When Ag7Pt [#12] is calculated with HSE, the cell volume per atom is 17 A^3/atom.
When VCuSn2 [#123] is calculated with PET-OMat-S (machine-learned potential) (remark: not the ground state), the cell volume per atom is 18 A^3/atom.
When FeCo9Pt2 [P3m1] (+2% biaxial strain in the (11-20) plane) is calculated with GGA-PBEsol, the cell volume per atom is 12 A^3/atom.
We ran MACE-MPA-0 (machine-learned potential) on SrTlAlSe4 [#125] and found that its cell volume per atom is 31 A^3/atom.
When InAu2Sb [#2] is calculated with MACE-MPA-0 (machine-learned potential), the cell volume per atom is 23 A^3/atom.
We ran PET-MAD-S 1.6 (machine-learned potential) on Au2Ga2Se3S [#42] and found that its cell volume per atom is 32 A^3/atom.
We ran vdW-DF-cx on Cs2SrF4 [#139] and found that its cell volume per atom is 24 A^3/atom.
We ran r²SCAN on In5Sb3S [#193] and found that its cell volume per atom is 27 A^3/atom.
We ran MACE-MPA-0 (machine-learned potential) on Sr3VN3 [Cmcm] and found that its cell volume per atom is 19 A^3/atom.
When CsRbV2N4 [#216] (biaxially strained by -1.2% in the (001) plane) is calculated with MS-PBEl, the cell volume per atom is 18 A^3/atom.
We ran MACE-MPA-0 (machine-learned potential) on Ba3GeSe4 [#123] and found that its cell volume per atom is 34 A^3/atom.
We ran PET-MAD-S 1.6 (machine-learned potential) on Cu2ZnO4 [I41/a] (+2.4% biaxial strain in the (001) plane) and found that its cell volume per atom is 10 A^3/atom.
When C3H3BrN2O3 [#11] is calculated with rVV10, the cell volume per atom is 12 A^3/atom.
When FeIrNiGa [F-43m] is calculated with r2SCAN+rVV10, the cell volume per atom is 13 A^3/atom.
We ran MACE-MPA-0 (machine-learned potential) on Zr2PtNi [#11] and found that its cell volume per atom is 18 A^3/atom.
When CaAlCl6 [#225] is calculated with GGA-PBEsol, the cell volume per atom is 31 A^3/atom.